Calculated properties

According to r2SCAN+rVV10, GaHfN2 (P3m1) has a polarization contrast in reflectance at 633 nm of 15 points.